Calculations on an adsorbed Pb monomer on the clean (001) surface of beta-Mo₂N with RPBE (remark: the same calculation in r2SCAN+rVV10 missed its lab check on barriers) yield an adatom migration barrier for hopping in the most favourable direction of 0.731 eV.
With HSE06, we obtain for an N atom (bonded to 3 Al at 1.89 to 1.90 Å; 0.0 Å from the defect's centre; 1.3 Å into the Al0.25Ga0.75N from the interface at the N face (000-1) of Al0.25Ga0.75N) at an N dangling bond (backed by three Al) (charge +1; spin moment 2 μB; 1.3 Å into the Al0.25Ga0.75N from the interface at the N face (000-1) of Al0.25Ga0.75N) in a stack of Al₂O₃ layer on the (0001) surface of Al₀.₂₅Ga₀.₇₅N (remark: one small model of the interface; the glass has partly ordered) a net charge on N from ground-state IAO population analysis of -0.73 e.